the gas-phase reaction SiH3Ph → SiH3 + Ph; a collision-limit estimate on ωB97M-V//PBE0-D3(BJ) (remark: not checked against measurements); log10 of an upper bound on the high-pressure rate constant in s⁻¹ (200 °C) -26.8; log10 of an upper bound on the high-pressure rate constant in s⁻¹ (300 °C) -18.8; log10 of an upper bound on the high-pressure rate constant in s⁻¹ (400 °C) -13.2